[HSE06 + transition-state theory with r2SCAN prefactors] hydrogen interstitial defect in a-In-Si-O, In/Si = 5/1, 155-atom model no. 1 (remark: a learned potential made the glass; the activation energy is too high, to judge by measurements on In-Ga-Zn oxides): log10 D (cm²/s) at 100 °C, q = +1 = -16.7, log10 D (cm²/s) at 200 °C, q = +1 = -13.6, log10 D (cm²/s) at 300 °C, q = +1 = -11.6, log10 D (cm²/s) at 400 °C, q = +1 = -10.2